At the r2SCAN level, an O atom (bonded to 2 In and 1 Zn; 3.68 Å from the defect) at an O vacancy (charge 0; the missing O was bonded to 3 In; nearest metals In at 1.7 Å, In at 1.8 Å, In at 2.1 Å, Zn at 3.1 Å and In at 3.2 Å) in amorphous InGaZnO4 (remark: not checked against measurements; a learned potential made the glass; with the core hole its sign may differ) shows an initial-state chemical shift of the O 1s binding energy from its mean in the defect-free film of -0.60 eV and an initial-state O 1s core-level shift (CLS) from the same atom's binding energy in the pristine structure of -0.10 eV.

At the optB88-vdW//rev-vdW-DF2 level, Ti(CH$_3$C(CH$_2$)CH$_3$)Cl$_3$* → TiCl$_3$* + CH$_3$C(CH$_2$)CH$_3$* on the Al-terminated Al$_3$Ti(110) surface (remark: the same calculation in rev-vdW-DF2 missed its lab check; the barrier may be far too high, as the path may not begin at the reactant's lowest pose) shows an intrinsic activation energy of the surface step, from the adsorbed reactant of 0.56 eV.

According to rev-vdW-DF2//r2SCAN+rVV10, the reaction Ru(tmm)(CO)3 → C7H5O3Ru* + H* (by C-H scission; Ru(tmm)(CO)3 = tricarbonyl(trimethylenemethane)ruthenium) at a full inhibitor layer of butylphosphonic acid (bound by BuPO3H2 → PC4H10O3* + ½ H2; 5.7 per nm²), less one molecule per cell, on bare Ru(0001) surface (A = 1.57 nm² per cell) (remark: not checked against measurements; the reference layer relaxed to a lower form; the top may be a constrained point on the way into the layer) has a TS energy relative to separated reactants of 2.02 eV and a shift of the transition-state energy by the inhibitor, inhibited less uninhibited surface, each at its best site of 5.06 eV.

At the r2SCAN+rVV10 level, the removal of one surface atom as GeBr(g) on initially bare Si0.5Ge0.5(100), with buckled dimers (p(2×2)), after adsorbing 9.8 Br per nm² (surface area of 1.23 nm² per cell) (remark: not checked against measurements; a rebuilt layer, which a real surface needn't reach; an upper bound; one random arrangement of the alloy) shows an energy cost of removal at the easiest site found, with any ligands abstracted from the surface of 3.89 eV.

According to RPBE-D3//r2SCAN+rVV10, InMe2Cl adsorbed on α-cristobalite SiO2(101) with 4.9 single silanols per nm² (molecular adsorbate, areal density 0.61 nm⁻²) (remark: the same calculation in r2SCAN+rVV10 missed its lab check; counts from the monomer, though the vapour can be largely dimers) has an E$_{ads}$ (negative for stable adsorption) of -0.96 eV.

At the r2SCAN+rVV10 level, polar orthorhombic (Pca21) HfO2 with Al on 6.25% of the cation sites and compensating vacancies on 1.56% of the O sites, with the dopants filling adjacent cation planes in turn, normal to the polar phase's c axis (stress-free, Hf30Al2O63 cell, single domain, axis 1 the long one and 3 along the polarization as counted from fluorite) (remark: not checked against measurements) shows a C44 of 85 GPa, a C55 of 79 GPa and a C66 of 126 GPa.

According to r2SCAN, a complex of a N-site vacancy and a substitutional Li impurity at the Al site (V$_\text{N}$–Li$_\text{Al}$) in wurtzite aluminium nitride (minimum-energy configuration at every charge state) (remark: not checked against measurements) has a lowest principal value of the force dipole tensor at defect charge q = 0 (positive when it dilates the crystal) of 3.8 eV, an intermediate eigenvalue of the elastic dipole tensor in charge state 0 (positive for lattice expansion) of 6.0 eV and an elastic dipole tensor, max. principal value (q = 0, > 0 for expansion) of 6.5 eV.

At the PBEsol on r2SCAN+rVV10 geometries level, a freestanding (111)-oriented ZrO$_2$ thin film 2 cation layers thick, cut from the ferroelectric orthorhombic Pca2_1 phase (polarization along c, per 46 Å² cell: 4 H$_2$O on each side, 1 H⁺ removed from the positive side and added to the negative side) (remark: not checked against measurements; some molecules are loosely bound and turn easily; sensitive to the arrangement of H) shows an electron potential energy in vacuum outside the positive polar surface minus that outside the negative one of 0.62 eV.

At the r2SCAN+rVV10//rev-vdW-DF2 level, splitting of chemisorbed NH$_3$ into adsorbed NH$_2$ and a hydrogen adatom on Al-terminated θ-CuAl$_2$(001) (remark: not checked against measurements) shows a ΔE$_{rxn}$ (species adsorbed separately) of -0.56 eV.

At the HSE06 (partly with r2SCAN force constants) + T-matrix and Boltzmann transport level, Ta on B's site in zinc-blende BP in F-43m (charge +2, Ta relaxed off the site, no free-carrier scattering, 1e20 defects/cm³) (remark: the same calculation in r2SCAN missed its lab check on dopants that give free carriers; from a small supercell, whose images affect the defect strongly) shows an average phonon-defect scattering rate at 1.5 THz due to force-constant changes only of 0.12 ns⁻¹, an average phonon-defect scattering rate at 2 THz due to force-constant changes only of 0.37 ns⁻¹, an average phonon-defect scattering rate at 3 THz due to force-constant changes only of 2.0 ns⁻¹, an average phonon-defect scattering rate at 4 THz due to force-constant changes only of 7.2 ns⁻¹, an average phonon-defect scattering rate at 6 THz due to force-constant changes only of 82 ns⁻¹ and an average phonon-defect scattering rate at 8 THz due to force-constant changes only of 160 ns⁻¹.

According to ωB97M-V/C-PCM//B3LYP-D4, Ge–Si bond oxidation by aqueous HO$_2$⁻ in the Ge(OSiH$_3$)(SiH$_3$)$_2$-SiH$_3$ cluster model of native-oxide-covered SiGe (microsolvated by 3 additional H2O, c(etchant) = 1 mol/L, oxidation in multiple steps) (remark: this method missed its lab check; ωB97M-V's barriers for Ge and SiGe are far above those from measured etch rates) has an effective activation Gibbs energy at 25 °C (maximum rise above the lowest preceding minimum, reactants included) of 27.7 kJ/mol and a common logarithm of the transition-state theory (TST) rate per bond per second in 1 molar etchant at 25 °C of 7.9.

At the r2SCAN+rVV10 level, a surface Si atom (bonded to 3 Si, and to Si of the adsorbate; 0.4 Å below the adsorbate-free surface's top heavy atom; one of 2 alike) beside intact adsorbed SiCl2 on unpassivated silicon (100) in the p(2×2) tilted-dimer structure (areal coverage of 0.85 per square nanometer) (remark: at best metastable, as a reacted form is lower) shows a length of the shortest silicon–silicon bond of 2.36 Å, a longest Si–Si bond of 2.46 Å and a surface–adsorbate Si–Si bond distance of 2.32 Å.

According to PBEsol ΔSCF on r2SCAN+rVV10 geometries, an N atom (in C2H6N; bonded to 2 C, and to Al of the surface) of reacted SiMe2(NMe2)2 (split into C4H12NSi (on Al and O) and C2H6N (on Al)) on bare α-Al2O3(0001) (coverage 0.73 per nm²) (remark: not checked against measurements; other products may be lower) has a N 1s CLS (ref.: N bonded to 2 C and 1 Si in BDMADMS gas) of -1.61 eV.

According to ωB97M-V//ωB97X-D3(BJ), the gas-phase dissociation GeCl3(StBu)⁻ → GeCl3 + StBu⁻ (remark: not checked against measurements) has an E$_{diss}$ at 0 K of 2.59 eV.

At the transition-state theory on HSE06-D3(BJ)//r2SCAN+rVV10 level, the etch step (*Ge)GeF3 + HF(g) → *GeH + GeF4(g) (HF breaking the last Ge-Ge back bond; once the site has reacted with 2 HF) on Ge(100)-(2×1), with one H on each dimer atom (1.28 nm² cell) (remark: r2SCAN+rVV10 missed its lab check on barriers; a lower path may exist) shows a log10 of the elementary-step rate per free surface site in s⁻¹ from the gas at p = 1 Torr and T = 25 °C of -27.8, a log10 of the elementary-step rate per free surface site in s⁻¹ from the gas at p = 1 Torr and T = 250 °C of -14.7, a log10 of the elementary-step rate per free surface site in s⁻¹ from the gas at p = 1 Torr and T = 600 °C of -7.6, a log₁₀[k(25 °C)/s⁻¹] for reaction from the adsorbed complex of -23.4, a log₁₀[k(250 °C)/s⁻¹] for reaction from the adsorbed complex of -8.1 and a log₁₀[k(600 °C)/s⁻¹] for reaction from the adsorbed complex of 0.1.

At the r2SCAN+rVV10 level, Pt on free-standing 1L h-BN with a V_B whose 3 under-coordinated rim atoms are replaced by O (remark: not checked against measurements) shows a through-plane migration barrier across the sheet from the landing site of 2.05 eV.

At the r2SCAN level, V_O in amorphous Ga-Zn-O (Ga:Zn = 5:1 at. ratio) (174-atom cell, configuration 3, Fermi energy at the conduction band edge, ½O$_2$ reference) (remark: a learned potential made the glass; not checked against measurements; corrected for the glass's own relaxation) shows a combined formation (lowest) and long-range migration energy, E$_f$ + E$_b$, in the +2 charge state of 4.35 eV.

According to HSE06 on r2SCAN geometries, an O atom (bonded to 3 Ga at 1.88 to 1.90 Å) (the highest in coupling of 3 such) in amorphous Ga$_2$O$_3$ (undefected host, quenched structure no. 1) (remark: such values missed their lab check; a learned potential made the glass) has a ¹⁷O quadrupole coupling constant (C_Q) of 6.30 MHz.

At the r2SCAN on HSE06 geometries level, a complex of a substitutional P impurity at the Si site and a substitutional P impurity at the Si site (P$_\text{Si}$–P$_\text{Si}$) in beta-trisilicon tetranitride in P6$_3$/m, No. 176 (charge -1, spin 1/2, about C1 symmetry, nucleus: N with 3 Si at 1.72 to 1.74 Å, 3.04 Å from the atom with the most spin) (remark: this charge is never the stable one; in a test radical the isotropic part was over 25% off the all-electron value) shows an a$_{iso}$(¹⁴N) of 5.75 MHz and a nitrogen-14 anisotropic hyperfine parameter (A∥ − a)/2 of 1.90 MHz.

At the LAK on r2SCAN geometries level, an O atom (bonded to 2 Ga and 1 Zn; 3.08 Å from the defect) at interstitial H (charge -1; as H on metal; nearest metals Ga at 1.6 Å, Ga at 2.4 Å, Zn at 2.4 Å, Ga at 2.8 Å and Zn at 2.9 Å) in amorphous 1:3:2 indium-gallium-zinc oxide (remark: such values missed their lab check; a learned potential made the glass; usually not the lowest form at this charge; includes a lasting rearrangement of the glass; the sign means little, as η is near 1) shows a ¹⁷O quadrupole coupling constant (C_Q) of -4.09 MHz.

According to PBE0-D3(BJ)//ωB97X-D3(BJ), the gas-phase dissociation MoCl5(NHtBu) → MoCl4(NHtBu) + Cl (remark: not checked against measurements; the neutral has a lower form) has a dissociation energy at 0 K of 1.21 eV.

According to RPBE, Rh in Fm-3m (under a constant hydrostatic pressure of 4 GPa, in tension along [100], other stresses relaxed, stress and strain counted from the hydrostatic state) has a true stress at 1% tensile strain of 3.02 GPa, a true stress at 2.5% tensile strain of 7.39 GPa, a true stress at 5% tensile strain of 14.1 GPa, a true stress at 7.5% tensile strain of 20.0 GPa and a true stress at 10% tensile strain of 24.8 GPa.

According to transition-state theory on HSE06-D3(BJ)//r2SCAN+rVV10, the reaction O-H* + Si(OEt)4 → O-Si(OEt)3* + EtOH (first ligand exchange) on hydroxylated monoclinic HfO2(-111), with 2.3 terminal OH and 2.3 bridging OH per nm² (1.31 nm² cell) (remark: r2SCAN+rVV10 missed its lab check on barriers; the products lie above the transition state) has a lg(k/s⁻¹), adsorbed state → TS, at 100 °C of 5.0, a lg(k/s⁻¹), adsorbed state → TS, at 200 °C of 6.6, a lg(k/s⁻¹), adsorbed state → TS, at 300 °C of 7.7 and a lg(k/s⁻¹), adsorbed state → TS, at 400 °C of 8.4.

According to ωB97X-D3(BJ), gaseous GeHMe3 (name: trimethylgermane) has a Ge partial atomic charge (Hirshfeld) of 0.36 e, a Hirshfeld charge of the lone H atom attached to the central Ge atom of -0.08 e and a Hirshfeld partial charge on each Me ligand of -0.09 e.